Simulation summary

| Crystal | Symmetry | System | Functional | Remark | Result |
|---|---|---|---|---|---|
| clean W(110) | - | reaction Ru(dmbd)(CO)3 → Ru(dmbd)(CO)2* + CO* (Ru(dmbd)(CO)3 = tricarbonyl(2,3-dimethylbutadiene)ruthenium), at a gas pressure of 10 Pa, in a 1.13 nm² simulation cell | transition-state theory on optB88-vdW//r2SCAN+rVV10 | r2SCAN+rVV10 missed its lab check on sticking probabilities; the product can fall back, so it assumes a further step that takes 1 s | log10 of the site-normalised net rate (s⁻¹) at 150 °C, parallel reactions not considered -0.9; log10 of the site-normalised net rate (s⁻¹) at 250 °C, parallel reactions not considered -0.5; log10 of the site-normalised net rate (s⁻¹) at 350 °C, parallel reactions not considered -0.2; log10 of the site-normalised net rate (s⁻¹) at 450 °C, parallel reactions not considered 0.0 |
| tetragonal CuAuSn | No. 139 | (111) single crystal, transport along [1$\bar{1}$0], fully diffuse surface scattering (p = 0) | r2SCAN + a Boltzmann size-effect model | not checked against measurements; its bulk resistivity comes from a calculation that missed its lab check | ρ(295 K) of a square wire, w = h = 5 nm 22.8 μΩ-cm; ρ(295 K) of a square wire, w = h = 10 nm 15.8 μΩ-cm; ρ(295 K) of a square wire, w = h = 20 nm 12.4 μΩ-cm |
| tetragonal BaCu$_8$As$_4$ | No. 87 | after r2SCAN structural relaxation | r2SCAN meta-GGA | - | v$_F$ (Fermi-surface average) 5.01 ×10⁵ m/s |
| model native oxide of Cu: Cu$_2$O(100), bridging OH coverage 5.6 per nm² | - | tricarbonyl(trimethylenemethane)ruthenium adsorbed on a full inhibitor layer of aniline (bound by aniline + OH* → C6H6N* + H2O; 4.2 per nm²), at a gas pressure of 10 Pa, in a 1.43 nm² simulation cell | transition-state theory on HSE06-D3(BJ)//r2SCAN+rVV10 | not checked against measurements; with estimated vibrations | log10(θ) at adsorption-desorption equilibrium for the intact molecule, 250 °C, reactions ignored -9.3 |
| amorphous 3:1:1 indium-gallium-zinc oxide | - | In atom (with a share of the trapped electrons; neighbours O at 2.08, 2.11 and 2.14 Å; nearest metal In at 2.76 Å; 1.56 Å from the defect) at an O vacancy holding one H (charge -1; as H on metal; the missing O was bonded to 2 In and 1 Zn; nearest metals In at 1.6 Å, In at 2.1 Å, In at 2.2 Å, Zn at 2.6 Å and Zn at 3.1 Å) | LAK on r2SCAN geometries | such values missed their lab check, which had only other elements; a learned potential made the glass; it may ionize in a larger cell; metals trap two of the electrons, and in HSE06 such forms are almost never as stable as charge +1 | ¹¹⁵In NQCC (C_Q) 285 MHz; electric field gradient asymmetry parameter 0.79 |
| gas-phase reaction AlH3(N(CH3)3) → AlH2(N(CH3)3) + H | - | - | rev-vdW-DF2//PBE0-D3(BJ) | not checked against measurements | ΔH$_{rxn}$ at 298 K 360.3 kJ mol⁻¹ |
| methylated silica glass (SiCOH) with three Si atoms per methyl group (simulation cell Si$_{30}$C$_{10}$O$_{55}$H$_{30}$) | - | reaction Si-CH3 + NH3 → Si-NH2 + CH4 of one molecule with one Si-CH3 bond, for one representative 1.83 Å Si–C bond, attacked Si coordinated by 3 O and 1 C, leaving C by 3 H and 1 Si, at 110°, 111° and 111° to the breaking bond | PBE0-D3(BJ) on r2SCAN+rVV10 geometries | the same calculation in r2SCAN+rVV10 missed its lab check on reaction energies; the glass is a bond-switching model | reaction energy (relative to the gas-phase molecule and pristine glass, by-product in the gas phase, negative if exothermic) -0.59 eV |
| adlayer of NH on Si-terminated IrSi(011) (axes b < a < c) | - | 1.57 nm² of surface per periodic cell | rev-vdW-DF2 | the surface itself rearranges | work function Φ at 10.2 nm⁻² 4.07 eV; mean Bader charge per adsorbate at 10.2 per nm² -1.17 e |
| Si–C bond-breaking reaction of SiF$_3$-CH$_2$SiH$_3$ (a cluster modeling SiC or SiCO) with F⁻ in water | - | microsolvated by 3 extra waters, 1 mol/L etchant, associative route | DLPNO-CCSD(T)/CBS//B3LYP-D4 plus ωB97M-V/SMD solvation | this method missed its lab check; no saddle was found, so a constrained structure stands in for it; in ωB97M-V/SMD it lies below a neighboring minimum, so is no barrier from that side | Gibbs free energy of the first transition state (Si-F bond formation) relative to the separated reactants at 25 °C 33.5 kJ mol⁻¹ |
| Si(110), with one H on each top Si atom | - | reaction Si-H* + Si2H6 → Si-SiH2(SiH3)* + H2, 1.25 nm² cell, gas at 10 Pa | transition-state theory on HSE06-D3(BJ)//r2SCAN+rVV10 | r2SCAN+rVV10 missed its lab check on sticking probabilities; with estimated vibrations | log10 of the site-normalised net rate (s⁻¹) at 150 °C, parallel reactions not considered -24.7; log10 of the site-normalised net rate (s⁻¹) at 250 °C, parallel reactions not considered -19.7; log10 of the site-normalised net rate (s⁻¹) at 350 °C, parallel reactions not considered -16.3; log10 of the site-normalised net rate (s⁻¹) at 450 °C, parallel reactions not considered -13.8 |
| an extra Ru atom in hydrogenated amorphous silicon nitride (SiN:H) with 20% H | - | charge +4, Fermi level at mid-gap, mean over cells' lowest sites | r2SCAN+rVV10 on r2SCAN geometries | not checked against measurements; the glass is a bond-switching model; charge or spin leaves the guest in some cells; an electronic state is unsure | solution energy relative to bulk Ru 9.64 eV; formation energy with μ_Ru set to the energy of an isolated Ru atom 2.97 eV |
| clean Cu(111) | - | tetrakis(ethylmethylamido)hafnium adsorbed on a full inhibitor layer of butanethiol (bound by BuSH → C4H9S* + ½ H2; 6.1 per nm²), less one molecule per cell,, at a gas pressure of 10 Pa, in a 1.48 nm² simulation cell | transition-state theory on rev-vdW-DF2//r2SCAN+rVV10 | not checked against measurements; with estimated vibrations | log10(θ) at adsorption-desorption equilibrium for the intact molecule, 250 °C, reactions ignored -11.9 |